1. zinc-blende aluminum arsenide (F4̄3m): derived from AMSET without the carriers' screening of phonons (r2SCAN's bands fitted to HSE06's, with spin-orbit coupling), and from the phonons' Boltzmann equation (r2SCAN) maximum n-type thermoelectric figure of merit at 600 K (κ_L scaled from 300 K) 0.0352
2. Ag2MgSiSe3S (Cm): r2SCAN's bands fitted to HSE06's (with spin-orbit coupling) band-gap energy of the bands employed, from HSE06 with spin-orbit coupling (SOC) 1.90 eV
3. Cu2InSe3 (Cc): r²SCAN net magnetic moment μ 0.00 Bohr magnetons per atom
4. monoclinic Hg₂S₃Zn (Cc): HSE06 calculated band gap 1.16 eV
5. cubic lithium orthoniobate (I4̄3m): r²SCAN net magnetic moment μ 0.00 Bohr magnetons per atom
6. LaPr3PdCu3 (Pmm2): r²SCAN formation energy per atom -0.31 eV atom⁻¹
7. KSc2F7 (Cmmm): HSE06 birefringence Δn (λ = 193 nm, HSE06 bands) 0.036, HSE06 refractive index at 193 nm 1.57
8. orthorhombic Pd₂SnY (Pnma): r²SCAN volumetric mass density 8.50 g cm⁻³, signed distance to the hull of all other phases (positive above) 50 meV per atom, energy of cohesion 4.75 eV atom⁻¹, DOS(E_F) 0.29 per eV per atom